Calculated properties

thermal ALD of Rh on Rh(111) using sequential pulses of Rh(acac)3, HI and H2 (doses: 10 Pa for 2 s then 100 Pa for 10 s then 100 Pa for 10 s, with 5 s purges, acac: acetylacetonate) was studied in a mean-field microkinetic model on optB88-vdW//rev-vdW-DF2 (worse than guessing on published processes) (remark: this model missed its lab check; the model has no sink for the precursor's carbon, so any that stays limits growth; self-limited growth), where its net Rh growth per cycle (200 °C) equals 0.78 atoms/nm², its net Rh growth per cycle (300 °C) equals 0.78 atoms/nm² and its net Rh growth per cycle (400 °C) equals 0.58 atoms/nm².

thermal atomic layer deposition of RhSi from Rh(CH2CHCH2)(CO)2 and then SiH4 on the silicon-terminated RhSi(011) surface (MnP structure, b < a < c) (doses: 10 Pa for 2 s then 100 Pa for 10 s, with 5 s purges) was studied in a mean-field microkinetic model on RPBE//rev-vdW-DF2 (worse than guessing on published processes) (remark: this model missed its lab check; growth from the precursor alone may be false; the model has no sink for the precursor's carbon, so any that stays limits growth; self-limited growth), where its net Rh growth per cycle (200 °C) equals 6.4 atoms/nm² and its net Si growth per cycle (200 °C) equals 7.5 atoms/nm².